Compound	System	Functional	Remark	Isotropic Sb-121 hyperfine coupling of the atom with the most spin (charge state -1) [MHz]
a Si dangling bond (backed by three N) with Sb in place of the Si near the interface of Si3N4 on the polar faces of Al0.25Ga0.75N	5.1 Å into the amorphous Si3N4 from interface 2, the N face, (000-1), of Al0.25Ga0.75N against Si3N4	HSE	one site in one model; this method missed its lab check	-154.6